Computed values

Q: What does DD-PBE0 on HSE06 geometries give for a pair made of substitutional Zn on the Al site and the H interstitial (Zn_Al–Hᵢ) in wurtzite AlN (charge -1, spin 1/2, about Cs symmetry, nucleus: Zn with 4 N at 2.01 to 2.04 Å, part of the defect, 2.37 Å from the atom with the most spin) (remark: this charge is never the stable one; the isotropic part lacks core polarization)?
A: The a_iso(⁶⁷Zn) is 2.94 MHz and the axial hyperfine parameter b(⁶⁷Zn) (where A∥ = a + 2b) is 0.29 MHz.

Task: estimate the DD-PBE0 on HSE06 geometries result for a pair made of substitutional Li on the Zn site and substitutional Li on the Zn site (LiZn–LiZn) in zincite (ZnO) (charge -1, spin 1/2, about C1 symmetry, nucleus: Zn with 4 O at 1.95 to 1.98 Å, 1.98 Å from the atom with the most spin) (remark: the isotropic part lacks core polarization).
Answer: a_iso(⁶⁷Zn) -20.0 MHz and axial hyperfine parameter b(⁶⁷Zn) (where A∥ = a + 2b) -2.05 MHz

Q: What does r²SCAN on HSE06 geometries give for a pair made of substitutional Ti on the Ga site and substitutional Zn on the Ga site (TiGa–ZnGa) in beta-Ga₂O₃ (charge +1, spin 1/2, on the Ga site with 4 O at a mean 1.84 Å and the Ga site with 6 O at a mean 2.00 Å, about C1 symmetry, nucleus: Zn with 4 O at 1.90 to 1.99 Å, part of the defect, 1.99 Å from the atom with the most spin) (remark: the isotropic part lacks core polarization)?
A: The a_iso(⁶⁷Zn) is -10.9 MHz and the axial hyperfine parameter b(⁶⁷Zn) (where A∥ = a + 2b) is -1.76 MHz.

Task: estimate the DFT-HSE06 result for a pair made of substitutional Zn on the Ga site and an As vacancy (ZnGa–VAs) in zinc-blende GaAs (F4̄3m, #216) (charge +1, spin 1/2, about Cs symmetry, nucleus: Zn with 3 As at 2.39 Å, part of the defect, 4.26 Å from the atom with the most spin) (remark: this charge is never the stable one; the isotropic part lacks core polarization).
Answer: a_iso(⁶⁷Zn) 1.08 MHz and axial hyperfine parameter b(⁶⁷Zn) (where A∥ = a + 2b) 0.94 MHz

Task: estimate the DFT-HSE06 result for substitutional Zn on the Si site (ZnSi) in zinc-blende SiC (3C polytype, charge 0, spin 1, about C3v symmetry, nucleus: Zn with 4 C at 1.96 to 2.09 Å, part of the defect, 2.08 Å from the atom with the most spin) (remark: the isotropic part lacks core polarization).
Answer: a_iso(⁶⁷Zn) -45.7 MHz and axial hyperfine parameter b(⁶⁷Zn) (where A∥ = a + 2b) -6.06 MHz

Task: estimate the PBEsol on HSE06 geometries result for substitutional Zn on the Hf site (ZnHf) in HfZrO₄ (Pc, #7) (polar orthorhombic phase, Hf and Zr in alternate (001) planes, charge -1, spin 1/2, about C1 symmetry, nucleus: Zn with 6 O at 2.09 to 2.26 Å, part of the defect, 2.09 Å from the atom with the most spin) (remark: this charge is never the stable one; the isotropic part lacks core polarization).
Answer: a_iso(⁶⁷Zn) -17.0 MHz and axial hyperfine parameter b(⁶⁷Zn) (where A∥ = a + 2b) 1.64 MHz